First-principles data

With r²SCAN with semicore states, we obtain for an O atom (bonded to 1 In, 1 Ga and 1 Zn at 1.86 to 2.17 Å) in underdense amorphous InGaZnO4 of density 5.24 g/cm³ (defect-free, melt-quenched sample 4) (remark: such values missed their lab check; a learned potential made the glass) a quadrupole coupling C_Q of ¹⁷O of 6.11 MHz.